First-principles data

## monoclinic Sc<sub>2</sub>Hf<sub>3</sub>Co<sub>2</sub> (space group C2/m, monoclinic)
r²SCAN results
formation energy: -0.17 eV atom⁻¹

## monoclinic Sc<sub>2</sub>I<sub>3</sub> (space group C2/m, monoclinic)
r2SCAN+rVV10 results
formation energy: -1.18 eV atom⁻¹

## orthorhombic MgZr<sub>3</sub>N (space group Cmcm, orthorhombic)
r²SCAN results
formation energy: -0.80 eV atom⁻¹

## NaCaMnBr5 (space group C2/c)
r2SCAN+U+rVV10 results
formation energy: -1.71 eV atom⁻¹

## orthorhombic Pd<sub>5</sub>In<sub>2</sub>Ga (space group Pbam, orthorhombic)
r²SCAN results
formation energy: -0.61 eV atom⁻¹

## MgPdTe (space group F-43m)
r²SCAN results
formation energy: -0.74 eV atom⁻¹

## orthorhombic BaHgGeS<sub>4</sub> (space group Ama2, orthorhombic)
r2SCAN+rVV10 results
formation energy: -1.04 eV atom⁻¹

## monoclinic PbGdAgTe<sub>3</sub> (space group P2<sub>1</sub>/m, monoclinic)
r2SCAN+rVV10 results
formation energy: -0.85 eV atom⁻¹